Within scalar-relativistic PBE0, a free pair of neutral vanadium and lutetium atoms (ΔE = E_pair − ΣE_atom, lowest electronic state identified) (remark: not checked against measurements) is found to have a V(r = 2.2 Å) of -0.896 eV.
Within scalar-relativistic CCSD(T), a free pair of neutral helium and titanium atoms (ΔE = E_pair − ΣE_atom, lowest electronic state identified) (remark: not checked against measurements) is found to have a V(r = 0.25 Å) of 717.3 eV, a V(r = 0.3 Å) of 486.3 eV, a V(r = 0.35 Å) of 337.6 eV, a V(r = 0.4 Å) of 239.6 eV, a V(r = 0.45 Å) of 174.2 eV and a V(r = 0.5 Å) of 129.7 eV.
Within scalar-relativistic Hartree-Fock, a free pair of neutral copper and technetium atoms (ΔE = E_pair − ΣE_atom, lowest electronic state identified) (remark: not checked against measurements) is found to have a V(r = 0.7 Å) of 563.3 eV, a V(r = 0.8 Å) of 324.1 eV, a V(r = 0.9 Å) of 196.0 eV, a V(r = 1 Å) of 122.5 eV, a V(r = 1.1 Å) of 78.42 eV and a V(r = 1.2 Å) of 51.41 eV.
a free pair of neutral copper and zirconium atoms (ΔE = E_pair − ΣE_atom, lowest electronic state identified) was studied in scalar-relativistic MP2 (remark: not checked against measurements; less sure, as one determinant describes the pair poorly), where its V(r = 1.6 Å) equals 6.000 eV, its V(r = 1.8 Å) equals 1.468 eV and its V(r = 2 Å) equals -0.510 eV.
Within scalar-relativistic MP2, an isolated pair of neutral N and Bi atoms (lowest electronic state found, relative to the separate atoms) (remark: not checked against measurements; lacks spin-orbit coupling, which matters here) is found to have a V(r = 1.4 Å) of 7.250 eV, a V(r = 1.5 Å) of 2.146 eV, a V(r = 1.6 Å) of -0.933 eV, a V(r = 1.8 Å) of -3.640 eV and a V(r = 2 Å) of -1.583 eV.
Within scalar-relativistic CCSD(T), a free pair of neutral ruthenium and platinum atoms (ΔE = E_pair − ΣE_atom, lowest electronic state identified) (remark: not checked against measurements) is found to have a V(r = 0.4 Å) of 7774.1 eV and a V(r = 1 Å) of 250.1 eV.
Within scalar-relativistic r2SCAN, a free pair of neutral antimony and iridium atoms (ΔE = E_pair − ΣE_atom, lowest electronic state identified) (remark: not checked against measurements; lacks spin-orbit coupling, which matters here) is found to have a V(r = 1.1 Å) of 199.7 eV, a V(r = 1.2 Å) of 128.6 eV, a V(r = 1.3 Å) of 83.04 eV, a V(r = 1.4 Å) of 52.61 eV, a V(r = 1.5 Å) of 32.02 eV and a V(r = 1.6 Å) of 18.59 eV.
Within scalar-relativistic Hartree-Fock, an isolated pair of neutral N and Na atoms (lowest electronic state found, relative to the separate atoms) (remark: not checked against measurements) is found to have a V(r = 1.3 Å) of 9.235 eV, a V(r = 1.4 Å) of 6.475 eV, a V(r = 1.5 Å) of 4.288 eV, a V(r = 1.6 Å) of 2.852 eV, a V(r = 1.8 Å) of 1.394 eV and a V(r = 2 Å) of 0.731 eV.
a free pair of neutral lithium and strontium atoms (ΔE = E_pair − ΣE_atom, lowest electronic state identified) was studied in scalar-relativistic r2SCAN (remark: not checked against measurements), where its V(r = 0.1 Å) equals 7940.0 eV, its V(r = 0.125 Å) equals 5503.9 eV, its V(r = 0.15 Å) equals 3984.7 eV, its V(r = 0.2 Å) equals 2298.7 eV, its V(r = 0.25 Å) equals 1471.1 eV and its V(r = 0.3 Å) equals 1016.5 eV.
Within scalar-relativistic ωB97M-V, a free pair of neutral fluorine and copper atoms (ΔE = E_pair − ΣE_atom, lowest electronic state identified) (remark: not checked against measurements) is found to have a V(r = 0.15 Å) of 8903.1 eV, a V(r = 0.2 Å) of 5046.3 eV, a V(r = 0.25 Å) of 3159.5 eV, a V(r = 0.3 Å) of 2131.0 eV, a V(r = 0.35 Å) of 1450.8 eV and a V(r = 0.4 Å) of 989.7 eV.
an isolated pair of neutral F and In atoms (lowest electronic state found, relative to the separate atoms) was studied in scalar-relativistic ωB97M-V (remark: not checked against measurements), where its V(r = 0.5 Å) equals 884.7 eV, its V(r = 0.6 Å) equals 493.6 eV, its V(r = 0.7 Å) equals 290.0 eV, its V(r = 0.8 Å) equals 177.4 eV, its V(r = 0.9 Å) equals 111.9 eV and its V(r = 1 Å) equals 71.15 eV.
Within scalar-relativistic ωB97M-V, an isolated pair of neutral Li and Ta atoms (lowest electronic state found, relative to the separate atoms) (remark: not checked against measurements; lacks spin-orbit coupling, which matters here) is found to have a V(r = 0.7 Å) of 121.8 eV, a V(r = 0.8 Å) of 75.60 eV, a V(r = 0.9 Å) of 47.51 eV, a V(r = 1 Å) of 29.97 eV, a V(r = 1.1 Å) of 19.03 eV and a V(r = 1.2 Å) of 12.26 eV.
a free pair of neutral lithium and argon atoms (ΔE = E_pair − ΣE_atom, lowest electronic state identified) was studied in scalar-relativistic CCSD(T) (remark: not checked against measurements), where its V(r = 2 Å) equals 0.533 eV, its V(r = 2.2 Å) equals 0.306 eV, its V(r = 2.4 Å) equals 0.206 eV, its V(r = 2.6 Å) equals 0.153 eV, its V(r = 2.8 Å) equals 0.117 eV and its V(r = 3 Å) equals 0.088 eV.
Within scalar-relativistic r2SCAN, a free pair of neutral sodium and iron atoms (ΔE = E_pair − ΣE_atom, lowest electronic state identified) (remark: not checked against measurements) is found to have a V(r = 0.45 Å) of 786.2 eV, a V(r = 0.5 Å) of 569.6 eV, a V(r = 0.6 Å) of 322.9 eV, a V(r = 0.7 Å) of 198.8 eV, a V(r = 0.8 Å) of 127.5 eV and a V(r = 0.9 Å) of 81.55 eV.
an isolated pair of neutral B and Ba atoms (lowest electronic state found, relative to the separate atoms) was studied in scalar-relativistic LDA (remark: not checked against measurements), where its V(r = 1.6 Å) equals 3.532 eV, its V(r = 1.8 Å) equals 0.445 eV, its V(r = 2 Å) equals -0.990 eV and its V(r = 2.2 Å) equals -1.852 eV.
Within scalar-relativistic r2SCAN, a free pair of neutral gallium and germanium atoms (ΔE = E_pair − ΣE_atom, lowest electronic state identified) (remark: not checked against measurements) is found to have a V(r = 1.2 Å) of 39.23 eV, a V(r = 1.3 Å) of 24.68 eV, a V(r = 1.4 Å) of 15.35 eV, a V(r = 1.5 Å) of 9.238 eV, a V(r = 1.6 Å) of 5.203 eV and a V(r = 1.8 Å) of 0.812 eV.
a free pair of neutral gallium and lutetium atoms (ΔE = E_pair − ΣE_atom, lowest electronic state identified) was studied in scalar-relativistic CCSD(T) (remark: not checked against measurements; less sure, as one determinant describes the pair poorly), where its V(r = 1.8 Å) equals 5.928 eV.
a free pair of neutral potassium and hafnium atoms (ΔE = E_pair − ΣE_atom, lowest electronic state identified) was studied in scalar-relativistic PBE0 (remark: not checked against measurements), where its V(r = 0.3 Å) equals 7891.7 eV, its V(r = 0.35 Å) equals 5260.4 eV, its V(r = 0.4 Å) equals 3623.6 eV, its V(r = 0.45 Å) equals 2536.0 eV, its V(r = 0.5 Å) equals 1810.6 eV and its V(r = 0.6 Å) equals 991.8 eV.
a free pair of neutral gallium and bismuth atoms (ΔE = E_pair − ΣE_atom, lowest electronic state identified) was studied in scalar-relativistic CCSD(T) (remark: not checked against measurements; lacks spin-orbit coupling, which matters here), where its V(r = 1.8 Å) equals 5.048 eV, its V(r = 2 Å) equals 1.206 eV, its V(r = 2.2 Å) equals -0.361 eV and its V(r = 2.4 Å) equals -1.136 eV.
Within scalar-relativistic PBE0, an isolated pair of neutral Mn and Co atoms (lowest electronic state found, relative to the separate atoms) (remark: not checked against measurements) is found to have a V(r = 2 Å) of 0.082 eV.
Within scalar-relativistic ωB97M-V, a free pair of neutral fluorine and neon atoms (ΔE = E_pair − ΣE_atom, lowest electronic state identified) (remark: not checked against measurements) is found to have a V(r = 2.2 Å) of 0.052 eV and a V(r = 2.4 Å) of 0.010 eV.
an isolated pair of neutral V and Pt atoms (lowest electronic state found, relative to the separate atoms) was studied in scalar-relativistic MP2 (remark: not checked against measurements), where its V(r = 0.35 Å) equals 6661.0 eV, its V(r = 0.4 Å) equals 4539.8 eV, its V(r = 0.45 Å) equals 3181.0 eV, its V(r = 0.5 Å) equals 2294.1 eV, its V(r = 0.6 Å) equals 1260.5 eV and its V(r = 0.7 Å) equals 704.0 eV.
an isolated pair of neutral Co and Pt atoms (lowest electronic state found, relative to the separate atoms) was studied in scalar-relativistic LDA (remark: not checked against measurements), where its V(r = 0.8 Å) equals 415.5 eV and its V(r = 0.9 Å) equals 242.3 eV.
Within scalar-relativistic LDA, a free pair of neutral titanium and vanadium atoms (ΔE = E_pair − ΣE_atom, lowest electronic state identified) (remark: not checked against measurements) is found to have a V(r = 0.5 Å) of 959.8 eV, a V(r = 0.6 Å) of 524.0 eV, a V(r = 0.7 Å) of 278.8 eV, a V(r = 0.8 Å) of 156.7 eV, a V(r = 0.9 Å) of 92.54 eV and a V(r = 1 Å) of 53.03 eV.
a free pair of neutral potassium and yttrium atoms (ΔE = E_pair − ΣE_atom, lowest electronic state identified) was studied in scalar-relativistic CCSD(T) (remark: not checked against measurements), where its V(r = 0.4 Å) equals 2604.4 eV, its V(r = 0.45 Å) equals 1847.4 eV, its V(r = 0.5 Å) equals 1351.8 eV, its V(r = 0.6 Å) equals 789.1 eV, its V(r = 0.7 Å) equals 496.9 eV and its V(r = 0.8 Å) equals 322.6 eV.
a free pair of neutral iron and lutetium atoms (ΔE = E_pair − ΣE_atom, lowest electronic state identified) was studied in scalar-relativistic CCSD(T) (remark: not checked against measurements; less sure, as one determinant describes the pair poorly), where its V(r = 1.4 Å) equals 13.31 eV, its V(r = 1.5 Å) equals 7.436 eV, its V(r = 1.6 Å) equals 4.484 eV, its V(r = 1.8 Å) equals 0.957 eV and its V(r = 2 Å) equals -0.278 eV.
a free pair of neutral xenon and lanthanum atoms (ΔE = E_pair − ΣE_atom, lowest electronic state identified) was studied in scalar-relativistic LDA (remark: not checked against measurements), where its V(r = 3.75 Å) equals -0.116 eV.
a free pair of neutral magnesium and cesium atoms (ΔE = E_pair − ΣE_atom, lowest electronic state identified) was studied in scalar-relativistic LDA (remark: not checked against measurements), where its V(r = 3 Å) equals 0.449 eV, its V(r = 3.25 Å) equals 0.101 eV, its V(r = 3.5 Å) equals -0.091 eV and its V(r = 3.75 Å) equals -0.184 eV.
a free pair of neutral cadmium and rhenium atoms (ΔE = E_pair − ΣE_atom, lowest electronic state identified) was studied in scalar-relativistic CCSD(T) (remark: not checked against measurements), where its V(r = 0.4 Å) equals 8022.8 eV and its V(r = 1 Å) equals 271.2 eV.
Within scalar-relativistic MP2, an isolated pair of neutral Na and Zn atoms (lowest electronic state found, relative to the separate atoms) (remark: not checked against measurements) is found to have a V(r = 0.15 Å) of 11042.6 eV, a V(r = 0.2 Å) of 6325.4 eV, a V(r = 0.25 Å) of 4044.1 eV, a V(r = 0.3 Å) of 2657.7 eV, a V(r = 0.35 Å) of 1790.9 eV and a V(r = 0.4 Å) of 1247.3 eV.
Within scalar-relativistic MP2, an isolated pair of neutral Cl and Bi atoms (lowest electronic state found, relative to the separate atoms) (remark: not checked against measurements) is found to have a V(r = 0.4 Å) of 3880.1 eV, a V(r = 0.45 Å) of 2767.7 eV, a V(r = 0.5 Å) of 2026.9 eV, a V(r = 0.6 Å) of 1165.1 eV, a V(r = 0.7 Å) of 696.4 eV and a V(r = 0.8 Å) of 426.1 eV.
a free pair of neutral bromine and zirconium atoms (ΔE = E_pair − ΣE_atom, lowest electronic state identified) was studied in scalar-relativistic Hartree-Fock (remark: not checked against measurements), where its V(r = 0.3 Å) equals 8864.8 eV, its V(r = 0.35 Å) equals 5951.7 eV, its V(r = 0.4 Å) equals 4131.8 eV, its V(r = 0.45 Å) equals 2995.4 eV, its V(r = 0.5 Å) equals 2208.4 eV and its V(r = 0.6 Å) equals 1175.7 eV.